DFT results

Compound & System & Functional & Remark & Result \\
\hline
MoOCl3(a) → MoCl3(a) + O(a) on the Mo(110) surface with a preadsorbed oxygen density of 10.7 atoms/nm² & 1.12 nm² surface supercell & RPBE//rev-vdW-DF2 & the layer has a lower arrangement that the search missed; the barrier may be far too high, as the path may not begin at the reactant's lowest pose; the layer rearranges into a higher form than its reference, and a lower one may exist; only an estimate, as no saddle converged & energy of the activated complex relative to the reactant in the gas phase 1.16 eV; transition-state destabilization relative to the clean surface, both energies referenced to the gas (positive = less stable) 3.88 eV \\
reaction Ru(dmpd)2* → Ru(CH3C(CH)CHC(CH2)CH3)(dmpd)* + H* on Ru(0001) precovered with 5.0 O per nm² & 1.59 nm² cell, dmpd: 2,4-dimethylpentadienyl & rev-vdW-DF2 & this method missed its lab check on clean surfaces' barriers; any barrier to entering the layer is left out & energy of the activated complex relative to the reactant in the gas phase -0.99 eV \\
the reaction Ir(cod)(Cp)* → Ir(cod)* + (Cp)* on Ir(211) precovered with 7.7 NH per nm² & 1.82 nm² cell, cod: 1,5-cyclooctadiene & r²SCAN+rVV10//rev-vdW-DF2 & the same calculation in rev-vdW-DF2 missed its lab check on clean surfaces' barriers; a lower path may have been missed; DFT didn't follow the whole path & energy of the activated complex relative to the reactant in the gas phase 0.55 eV \\
the reaction Rh(EtCp)(cod)* → Rh(cod)* + (EtCp)* on Rh(111) precovered with 7.6 O per nm² & 1.57 nm² cell, cod: 1,5-cyclooctadiene & rev-vdW-DF2 & this method missed its lab check on clean surfaces' barriers; the layer has a lower arrangement that the search missed; the layer rearranges into a higher form than its reference, and a lower one may exist; the search may have missed a lower arrangement of the layer; any barrier to entering the layer is left out; the saddle is mainly another motion than the bond's breaking & energy of the activated complex relative to the reactant in the gas phase -0.10 eV \\